Crystal & Case & Functional & Remark & Result \\
\hline
P-doped Σ3 (112)[1$\bar{1}$0] symmetric tilt grain boundary of fcc Rh & interstitial dopant, areal concentration 1.41×10¹⁸ m⁻² & LAK + Landauer transport & the same calculation in r2SCAN missed its lab check on pure metals' clean boundaries; may not be converged & solute-induced increase in specific grain boundary resistance -0.003 fΩ m²; area-normalized resistance 0.345 fΩ m²; mean electron reflection probability 44.6 %; area-normalized Landauer conductance 1.293 ×10¹⁵ S/m² \\
zinc on the Al sublattice at the Σ5 (210)[001] symmetric tilt grain boundary in L1₂-ordered Al$_{3}$Sc & areal solute density 0.89 atoms/nm² & LAK + Landauer transport & the same calculation in r2SCAN missed its lab check on pure metals' clean boundaries; may not be converged & solute-induced increase in specific grain boundary resistance 0.14 fΩ m²; area-normalized resistance 1.70 fΩ m²; mean electron reflection probability 49.5 %; area-normalized Landauer conductance 0.2902 ×10¹⁵ S/m² \\
Sc-doped Σ5 (210)[001] symmetric tilt grain boundary in fcc Cu & replacing Cu, 7.0 solute atoms per nm² & LAK + Landauer transport & the same calculation in r2SCAN missed its lab check on pure metals' clean boundaries; the solute changed the boundary's structure; may not be converged & solute-induced increase in specific grain boundary resistance 0.39 fΩ m²; area-normalized resistance 0.535 fΩ m²; mean electron reflection probability 38.2 %; area-normalized Landauer conductance 0.7140 ×10¹⁵ S/m² \\
N at the (11-21)[1-100] symmetric tilt grain boundary in hcp Ru & interstitial, 1.19 solute atoms per nm² & r2SCAN + Landauer transport & this method missed its lab check on pure metals' clean boundaries; may not be converged & solute-induced increase in specific grain boundary resistance 0.068 fΩ m²; area-normalized resistance 0.464 fΩ m²; mean electron reflection probability 42.1 %; area-normalized Landauer conductance 0.9069 ×10¹⁵ S/m² \\
Zn at the Σ3 (112)[1-10] symmetric tilt grain boundary (coherent twin) in bcc Mo & substituting for Mo, 2.74 solute atoms per nm² & PBEsol + Landauer transport & the same calculation in r2SCAN missed its lab check on pure metals' clean boundaries; may not be converged & solute-induced increase in specific grain boundary resistance 0.154 fΩ m²; area-normalized resistance 0.802 fΩ m²; mean electron reflection probability 49.8 %; area-normalized Landauer conductance 0.6212 ×10¹⁵ S/m² \\
Ru on the Al site at the Σ3 (111)[1$\bar{1}$0] symmetric tilt grain boundary of CsCl-type RuAl & areal solute density 1.62 atoms/nm² & r2SCAN + Landauer transport & this method missed its lab check on pure metals' clean boundaries; may not be converged & solute-induced increase in specific grain boundary resistance -0.090 fΩ m²; area-normalized resistance 1.41 fΩ m²; mean electron reflection probability 66.3 %; area-normalized Landauer conductance 0.4688 ×10¹⁵ S/m² \\
Mg substituting for Si at the (011) twin boundary in C54 TiSi2 & 0.88 solute atoms per nm², with a the shortest axis and c the longest & LAK + Landauer transport & the same calculation in r2SCAN missed its lab check on pure metals' clean boundaries; the solute hardly binds there; the solute's site lies off the boundary plane; may not be converged & solute-induced increase in specific grain boundary resistance 0.142 fΩ m²; area-normalized resistance 0.957 fΩ m²; mean electron reflection probability 37.0 %; area-normalized Landauer conductance 0.3873 ×10¹⁵ S/m² \\
Mo substituting for Si at the asymmetric 60° grain boundary (-9 3 4)/(-5 -1 20) in C11b MoSi2 & lowest-energy configuration found, 3.32 antisites/nm² & r2SCAN + Landauer transport & this method missed its lab check on pure metals' clean boundaries; includes any change in the boundary's own structure; sensitive to the cell, as the crystal has few channels & solute-induced increase in specific grain boundary resistance 6.6 fΩ m² \\
interstitial F at the Σ11 (113)[1-10] symmetric tilt grain boundary in fluorite CoSi2 & areal solute density 1.07 atoms/nm² & PBEsol + Landauer transport & the same calculation in r2SCAN missed its lab check on pure metals' clean boundaries; may not be converged & solute-induced increase in specific grain boundary resistance -0.16 fΩ m²; area-normalized resistance 1.71 fΩ m²; mean electron reflection probability 58.1 %; area-normalized Landauer conductance 0.3392 ×10¹⁵ S/m² \\
Cu-doped Σ5 (210)[001] symmetric tilt grain boundary in fcc Ir & replacing Ir, 3.03 solute atoms per nm² & PBEsol + Landauer transport & the same calculation in r2SCAN missed its lab check on pure metals' clean boundaries; may not be converged & solute-induced increase in specific grain boundary resistance 0.271 fΩ m²; area-normalized resistance 0.719 fΩ m²; mean electron reflection probability 59.7 %; area-normalized Landauer conductance 0.8307 ×10¹⁵ S/m² \\
Mg substituting for Al at the Σ5 (310)[001] symmetric tilt grain boundary in CsCl-type NiAl & 1.29 solute atoms per nm² & LAK + Landauer transport & the same calculation in r2SCAN missed its lab check on pure metals' clean boundaries; may not be converged & solute-induced increase in specific grain boundary resistance -0.006 fΩ m²; area-normalized resistance 0.589 fΩ m²; mean electron reflection probability 37.0 %; area-normalized Landauer conductance 0.6285 ×10¹⁵ S/m² \\
F-doped Σ5 (310)[001] symmetric tilt grain boundary in bcc W & interstitial dopant, areal concentration 6.3×10¹⁸ m⁻² & LAK + Landauer transport & the same calculation in r2SCAN missed its lab check on pure metals' clean boundaries; the solute changed the boundary's structure; may not be converged & solute-induced increase in specific grain boundary resistance 0.63 fΩ m²; area-normalized resistance 1.92 fΩ m²; mean electron reflection probability 59.5 %; area-normalized Landauer conductance 0.3104 ×10¹⁵ S/m² \\
interstitial C at the θ-CuAl$_{2}$ (101)[010] symmetric tilt grain boundary & areal solute density 4.34 atoms/nm² & PBEsol + Landauer transport & the same calculation in r2SCAN missed its lab check on pure metals' clean boundaries; a lower structure of the clean boundary exists & solute-induced increase in specific grain boundary resistance 0.376 fΩ m²; area-normalized resistance 1.02 fΩ m²; mean electron reflection probability 50.6 %; area-normalized Landauer conductance 0.4989 ×10¹⁵ S/m² \\